DFT results

We ran DFT-HSE06 on Au substituting for Cu (site 3 of 3) in Ca2Cu4AlGe3 [C222] (1 in 12) and found that its energy of substitution is -0.5 eV.
When the Hf3RhPd2Al3 (10-10) surface [#189] (18.6 Å thick film) is calculated with DFT-r2SCAN, the mean density of states in a window of roughly ±0.2 eV centred on EF is 0.582 states/eV per atom.
When a 2D form of TaVMo2O11 [#160] (N = 2 layers) is calculated with r2SCAN+D3(BJ), the calculated smallest direct gap is 1.261 eV.
When NaO [P63/mmc] is calculated with DFT-HSE06, the calculated smallest direct gap is 3.916 eV.
When the Ti_Ru^0 defect (site 1 of 3) in Ti4Ru5Si [#123] (supercell of 40 atoms) is calculated with BEEF-vdW, the mean density of states in a window of roughly ±0.4 eV centred on EF is 0.411 states/eV per atom.
We ran AM05 on the V_Ni^0 defect (12-fold site) in dinickel silicide [#59] (supercell of 36 atoms, under silicon-rich conditions) (remark: doubtful: it includes the strain energy of another functional's geometry) and found that its ΔEf is 0.4 eV.
When the (110) surface of RuCo4Si5 [P4/mmm] (8.0 Å film) is calculated with DFT-r2SCAN, the surface energy is 1.0 J m⁻².
When BaCuSO [#47] is calculated with DFT-PBEsol, the B0 is 73 GPa.